1. Zn₃MgO₄(010) (space group Amm2, No. 38), 3.9 Å thin film: MACE-MPA-0 (machine-learned potential) surface energy per unit area 2.34 J/m²